First-principles data

r²SCAN gives the (210) surface of La2ON in P4/mmm a surface energy of 1.01 J/m².